Within HSE06, As on N's site next to Be on Ga's site in wurtzite GaN (P63mc) (in its lowest form at each charge) (remark: not checked against measurements) is found to have a lowest principal value of the elastic dipole tensor for q = +1, E_F = E_VBM (positive = expansive) of -0.4 eV, an intermediate principal value of the force dipole tensor (elastic dipole, positive for dilation of the crystal) in the +1 charge state, E_F at the valence band top of 14.4 eV and a P_1 in the +1 charge state for E_F = E_v (elastic dipole principal values ordered P_1 ≥ P_2 ≥ P_3, positive for dilatation of the crystal) of 19.5 eV.
A Ta atom (in C8H24N4Ta; bonded to 4 N, and to O of the surface) of the adsorbed product of the step O-H* + Ta(NMe2)5 → O-Ta(NMe2)4* + HNMe2 on (001)-oriented anatase TiO2 after surface hydroxylation (4.7 × 10¹⁴ terminal OH groups/cm²) (adsorbed at an areal density of 0.78/nm²) was studied in r2SCAN+rVV10 (remark: the real surface's full reconstruction is left out; the product may have lower forms), where its smallest bonded Ta–N distance equals 1.94 Å, its distance from Ta to its farthest bonded N neighbor equals 2.06 Å, its distance from adsorbate Ta to the bonded surface O atom equals 2.10 Å and its height above the topmost non-hydrogen atom of the adsorbate-free surface equals 2.2 Å.
Within r2SCAN, a V_O+NH defect near the interface of monoclinic-phase HfO2(001) on amorphous SiO2 (d = 0.2 Å from interface 1 into m-HfO2) (remark: one site in one model; not checked against measurements) is found to have an E_bind (>0 = bound) relative to free NH•, charge +1 before and after of 4.96 eV, an E_bind (>0 = bound) relative to free NH•, charge 0 before and after of 6.82 eV and a binding energy (positive if bound) relative to a free NH radical (Fermi level at the CBM of monoclinic HfO2) of 6.71 eV.
Within r2SCAN, an O atom (bonded to 2 In and 2 Ga; 3.39 Å from the defect) at an O vacancy holding two H (charge +2; as one H on metal and a hydroxyl; the missing O was bonded to 4 In; nearest metals In at 2.1 Å, In at 2.5 Å, In at 2.6 Å, In at 3.1 Å and In at 3.7 Å) in amorphous phase of In-Ga-Zn-O with 3:1:1 cation stoichiometry (remark: such values missed their lab check; a learned potential made the glass; the sign means little, as η is near 1) is found to have a ¹⁷O quadrupole coupling constant (C_Q) of -1.23 MHz and an EFG asymmetry parameter η of 0.96.
Pt substituting for Ga in zinc blende gallium phosphide (charge -2, spin 1/2, about Cs symmetry, nucleus: P with 4 Ga at 2.35 to 2.38 Å, 5.88 Å from the atom with the most spin) was studied in DD-PBE0 on HSE06 geometries, where its Voronoi spin population of the atom equals 0.013 electrons.
Within HSE06, a complex of a N interstitial defect and C on a lattice site in c-silicon (total spin moment of 1 μB in the 0 charge state and 0 μB in the -1 charge state) (remark: such energies were too low in their lab check) is found to have a vertical photoionisation energy for electron release from charge state -1 of 0.33 eV, a vertical emission energy for recombination of a valence band hole with the defect in charge state -1 of 0.81 eV and a vertical optical ionization energy, hole to the valence band, initial charge state 0 of 1.14 eV.
Within HSE06 ΔSCF on r2SCAN+rVV10 geometries, a P atom (bonded to 3 H, and to Hf of the surface) of intact adsorbed PH3 on OH-terminated m-HfO2(001) (7.6 bridging OH nm⁻²) (adsorbed at an areal density of 0.95/nm²) (remark: its lab check passed, but had no case like this) is found to have a P 2p3/2 BE (vs. E_vac of the adsorbate-free surface, one-point calibration to experiment) of 136.64 eV.
Within r2SCAN+rVV10, the band of the bend of CH bonded to two C and Ru (the 2nd highest in wavenumber of 5 such; one mode per cell) at the reacting site before the step O-Ru(C5H5)* + H2O + H2O → O-Ru(OH)* + CpH + H2O (earlier: RuCp2 binds at O-H and loses Cp as CpH) on hydroxylated α-cristobalite SiO2(101) (single silanols, 4.9 OH/nm²) (lateral cell size 1.6 nm²) (remark: not checked against measurements) is found to have an out-of-plane IR intensity per cell of 0.0 km/mol.
Within r2SCAN, B on C's site next to Ga on Si's site in 4H-SiC (P63mc) (4H polytype, charge 0, on the C site with 4 Si at 1.89 Å and the Si site with 4 C at 1.89 to 1.90 Å) (remark: such values missed their lab check; the frozen core may make Si's shifts 10 to 20% too large) is found to have an initial-state ΔE_B(Si 2p) w.r.t. perfect crystal (avg. of 2 atoms at r = 2.4 Å from defect center, lower-valued of 2 site types at this r) of -0.47 eV, a Si 2p BE(defective) − BE(pristine), initial state only, single atom, higher-valued of 2 kinds of site at 2.4 Å from the defect centre of -0.41 eV, an initial-state Si 2p core-level binding-energy shift relative to the perfect crystal, averaged over 2 atoms 3.3 Å from the defect center of -0.12 eV, an initial-state Si 2p core-level binding-energy shift relative to the perfect crystal, averaged over 2 atoms 3.7 Å from the defect center of -0.06 eV, a Si 2p binding energy shift from the defect-free crystal in the initial-state approximation, for one atom 3.9 Å from the defect centre (lower value of 2 site types at this distance) of 0.03 eV and a Si 2p BE(defective) − BE(pristine), initial state only, single atom, higher-valued of 2 kinds of site at 3.9 Å from the defect centre of 0.09 eV.
Within PBEsol, the Ag impurity on the (111) surface of iridium (Fm-3m) (stepped (332) slab, no reconstruction, step type: B (close-packed, triangular microfacet), terrace width: 12.5 Å, coverage: 1 Ag per 8.1 Å of step, adatom site: terrace hcp) (remark: not checked against measurements; on a coarse k-mesh) is found to have a relative energy ΔE with respect to the preferred terrace adatom site of 0.05 eV.
Within transition-state theory on RPBE with r2SCAN+rVV10's prefactor, a single Au adatom at a close-packed step of Au(100) (remark: the same calculation in r2SCAN+rVV10 missed its lab check on barriers; the prefactor is assumed, and may be tenfold off) is found to have a push-out rate per path for descending the step at 25 °C of 18000 s⁻¹, a push-out rate per path for descending the step at 100 °C of 770000 s⁻¹, a push-out rate per path for descending the step at 250 °C of 5.4e+07 s⁻¹ and a push-out rate per path for descending the step at 400 °C of 5.8e+08 s⁻¹.
Within a mean-field microkinetic model on rev-vdW-DF2 (worse than guessing on published processes), thermal ALD of Ru on Ru(10-11) using Ru(Me-amd)2(CO)2 and N2H4 (doses: 10 Pa for 2 s then 100 Pa for 10 s, with 5 s purges, Me-amd: N,N'-dimethylacetamidinate) (remark: this model missed its lab check; the precursor already loosens a ligand as it lands; the model has no sink for the precursor's carbon, so any that stays limits growth; no growth of Ru, with solid C favoured; that may be false, as this functional puts deposition too far uphill; not yet steady) is found to have a net Ru growth per cycle at 100 °C of 0.0050 atoms/nm².
Within BEEF-vdW on rev-vdW-DF2 geometries, an ordered monolayer of the amine C6H7N (R-NH2 → RNH2*, R = phenyl) on bare CoSi2(111), ending in a Si-Co-Si trilayer (remark: this kind of calculation missed its lab check; at one density or more, not every molecule is bonded to the surface) is found to have a surface coverage giving the lowest energy per molecule, out of 3.28 and 4.1 of 3.28 molecules/nm².
Within PBEsol on r2SCAN geometries, solute Os atoms in zirconium diboride (P6/mmm) (rich limits from the elemental reference phases or the onset of spontaneous vacancy formation, neglecting secondary compound phases) (remark: not checked against measurements; may not be converged with the cell's size; this route is in doubt) is found to have a Q_int (equilibrium, Zr-rich, from the most stable site) of 7.80 eV and a Q_int (equilibrium, B-rich, from the most stable site) of 10.95 eV.
W substituting for Al in normal spinel magnesium aluminate was studied in r2SCAN with HSE06 band edges (remark: spin-orbit coupling matters here, and is left out; less sure for a partly filled d or f shell; an unsure finite-size correction; the host's gap may be too narrow), where its (+3/+2) defect level above the top of the valence band equals 1.96 eV and its (+3/+2) defect level below the bottom of the conduction band equals 5.23 eV.
Within r2SCAN + T-matrix and Boltzmann transport, La substituting for Ga in corundum-type gallium(III) oxide (neutral charge state, relaxed off-site La, defect density 1e20 cm^-3) (remark: this method missed its lab check; the change in the bonds probably reaches beyond the atoms calculated) is found to have an average inverse relaxation time for phonon-defect scattering at 1.5 THz (force-constant change ΔK only) of 1.0 ns⁻¹, an average inverse relaxation time for phonon-defect scattering at 2 THz (force-constant change ΔK only) of 3.8 ns⁻¹, an average inverse relaxation time for phonon-defect scattering at 3 THz (force-constant change ΔK only) of 46 ns⁻¹, an average inverse relaxation time for phonon-defect scattering at 4 THz (force-constant change ΔK only) of 100 ns⁻¹, an average inverse relaxation time for phonon-defect scattering at 6 THz (force-constant change ΔK only) of 70 ns⁻¹ and an average inverse relaxation time for phonon-defect scattering at 8 THz (force-constant change ΔK only) of 140 ns⁻¹.
An In atom (bonded to 6 O; to 7 O without the defect; 2.93 Å from the defect) at interstitial H (charge +1; as a hydroxyl; nearest metals Ga at 2.3 Å, In at 2.7 Å, In at 2.7 Å, In at 2.9 Å and In at 2.9 Å) in amorphous phase of In-Ga-Zn-O with 3:1:2 cation stoichiometry was studied in LAK on r2SCAN geometries (remark: such values missed their lab check, which had only other elements; a learned potential made the glass; includes a lasting rearrangement of the glass), where its quadrupole coupling constant C_Q of ¹¹⁵In equals -186 MHz.
Diffusion of interstitial He in titanium carbide (Fm-3m) (resting state: He_C + kicked-out C) was studied in r2SCAN+rVV10 on rescaled r2SCAN geometries (remark: not checked against measurements; reaching this path from the most stable site may cost more), where its activation barrier for 3D migration neglecting zero-point vibrational energy equals 1.00 eV and its migration energy E_m for three-dimensional diffusion including r2SCAN ZPE equals 1.04 eV.
Within r2SCAN+rVV10, the reaction Si-O + H2 → Si-H + H-O of one molecule with one Si-O bond in amorphous SiOₓ with x = 1.5 (modelled as Si44O66) (at one 1.65 Å bond picked for a low product, with the attacked Si bonded to 2 O and 2 Si, and the leaving O to 2 Si at an angle of 153° to the bond) (remark: this method missed its lab check on reaction energies; the glass is a bond-switching model) is found to have a Δ_rG at 25 °C and gas partial pressures of 1 bar each of 1.11 eV, a Δ_rG at 400 °C and gas partial pressures of 1 bar each of 1.56 eV and a Δ_rG at 900 °C and gas partial pressures of 1 bar each of 2.14 eV.
Within r2SCAN, Au on Al's site in α-Al2O3 (R-3c) (net spin 1 μB at charge +1 and 2 μB at charge 0) (remark: such energies were too low in their lab check) is found to have an E_em^vert (e⁻ capture, initial q = +1) of 3.97 eV, a vertical photoionisation energy for electron release from charge state 0 of 6.46 eV, a vertical emission energy for recombination of a valence band hole with the defect in charge state 0 of 0.70 eV and a vertical optical ionization energy, hole to the valence band, initial charge state +1 of 3.19 eV.
Within HSE06, a Sb_2O≡Ga• centre near the interface of Al2O3 on Ga-terminated GaSb(001) (0.2 Å into the GaSb from interface 1, the upper cation-terminated (001) face of GaSb against Al2O3, total charge 0, reaction: Ga• + H2O → Ga-OH + H) (remark: one path at one site in one model; the released atom ends up bonded, not free; the reactants have a lower arrangement; not checked against measurements) is found to have an initial-state energy, E_IS, with the lone neutral dangling bond and H2O in the gas phase as the energy zero of 0.32 eV.
The etch step *InF + HF(g) → *InF-F + H (on 1 As) (HF splitting its H-F bond; once the site has reacted with 1 HF) on bare In0.5Ga0.5As(110) (1.46 nm² cell) was studied in RPBE//r2SCAN+rVV10 (remark: not checked against measurements; a higher saddle may lie on the way; other bonds change too; the alloy is an ordered stand-in; the product isn't quite the equation's; the saddle covers only a later part of the step; the saddle covers only part of the step), where its energy barrier for the reverse reaction equals 0.45 eV.
The band of the symmetric N-H stretch of NH2 bonded to Si (the lower in wavenumber of 2 such; one mode per cell) at the reacting site after the step N-H* + SiMe3(NMe2) → N-SiMe3* + HNMe2 on amorphous Si3N4 with 4.3 NH2 and 4.3 NH per nm² (1.2 nm² cell) was studied in rev-vdW-DF2 (remark: such values missed their lab check in r2SCAN+rVV10; one small patch, and a learned potential made the glass; the product may have lower forms), where its ω_harm equals 3359 cm^-1.
Within optB88-vdW//rev-vdW-DF2, the reaction Ni(Me-amd)2(g) + 4 SiH3Cl(g) → NiSi2(s) + 2 CH3NC(CH3)NCH2(g) + 2 SiCl2(g) + 7 H2(g) (Me-amd: N,N'-dimethylacetamidinate) (remark: this method missed its lab check, putting depositions too far uphill) is found to have an electronic energy change of the reaction, ΔE of 3.37 eV, a reaction free energy at 200 °C with each gas at 1 bar of -0.79 eV, a reaction free energy at 300 °C with each gas at 1 bar of -1.53 eV and a reaction free energy at 400 °C with each gas at 1 bar of -2.28 eV.
An O atom (bonded to 3 Ga; 3.34 Å from the defect) at interstitial H (charge -1; as H on metal; nearest metals Ga at 1.6 Å, Zn at 2.5 Å, Zn at 3.0 Å, Zn at 3.1 Å and Zn at 3.2 Å) in a-Ga-Zn-O (cation ratio Ga:Zn = 2:1) was studied in LAK on r2SCAN geometries (remark: such values missed their lab check; a learned potential made the glass; usually not the lowest form at this charge), where its ¹⁷O quadrupole coupling constant (C_Q) equals 5.32 MHz.
Within HSE06, C on Si's site with added H near the interface of nitrided SiO2 on 4H-SiC(11-20) (2.3 Å into the 4H-SiC from interface 1) (remark: one site in one model; the passivant doesn't stay bonded at the defect; not checked against measurements) is found to have a binding energy (positive if bound) relative to interstitial H 6.8 Å into the 4H-SiC, Fermi level at the VBM of 4H-SiC of 2.44 eV and a ΔE_b (positive if bound) with respect to H_i 6.8 Å deep in the 4H-SiC, E_F at midgap(4H-SiC) of 2.44 eV.
Ta diffusion via vacancies in ditungsten carbide (P-31m) (on the W sublattice, in a pair with one W vacancy) was studied in PBEsol on r2SCAN geometries (remark: not checked against measurements; activation energies built on it missed their lab check), where its migration barrier E_m (∥ [001]) equals 3.13 eV, its upper limit on the migration energy for diffusion in all three dimensions equals 3.22 eV and its energy of the highest solute–vacancy exchange transition state above the lowest-energy solute–vacancy pair equals 2.63 eV.
Within harmonic transition-state theory on RPBE//rev-vdW-DF2, Br atom transfer from adsorbed SiBr2N(CH3)2 to the Si-terminated Mo5Si3(110) surface, leaving SiBrN(CH3)2* is found to have a log10 of the forward rate coefficient in s⁻¹ at 200 °C of 10.5, a log10 of the forward rate coefficient in s⁻¹ at 300 °C of 10.9, a log10 of the forward rate coefficient in s⁻¹ at 400 °C of 11.3 and a common logarithm of the rate constant of the back reaction in s⁻¹ per site, at 300 °C and unit coverages of 1.4.
Within r2SCAN, a Zn atom (bonded to 4 O; to 5 O without the defect; 2.50 Å from the defect) at an O vacancy holding one H (charge -1; as H on metal; the missing O was bonded to 1 In, 1 Ga and 1 Zn; nearest metals Ga at 1.8 Å, Zn at 2.5 Å, In at 2.6 Å, Zn at 3.0 Å and In at 3.5 Å) in amorphous phase of In-Ga-Zn-O with 4:2:3 cation stoichiometry (remark: not checked against measurements; a learned potential made the glass; it may ionize in a larger cell; metals trap two of the electrons, and in HSE06 such forms are almost never as stable as charge +1; without the cell's charged background, about 0.2 eV higher per unit of positive charge; with the core hole its sign may differ) is found to have an initial-state contribution to the Zn 1s binding energy shift from the average over Zn atoms in the defect-free film of -0.24 eV and a change in the atom's initial-state Zn 1s binding energy on introducing the defect of 0.50 eV.
the reaction SiBrI* → SiBr* + I* on Mo/Si-terminated tetragonal MoSi2(110) was studied in optB88-vdW//rev-vdW-DF2 (remark: the same calculation in rev-vdW-DF2 missed its lab check; no saddle, as the path falls straight to the products), where its forward barrier on the proposed reaction coordinate, measured from the adsorbed reactant equals 0.09 eV.
Within RPBE//rev-vdW-DF2, the reaction AlH(Cp)* → Al(Cp)* + H* on Al-terminated D023-ZrAl3(110) (remark: this method puts whole depositions too far uphill) is found to have a Δ_rE for separately adsorbed species of -0.10 eV.
Within r2SCAN, magnesium fluoride (P4_2/mnm) (rutile-type structure, uniaxial tension along [001], other stresses relaxed) is found to have a true tensile stress at 15% strain of 18.7 GPa and a true tensile stress at 17.5% strain of 20.4 GPa.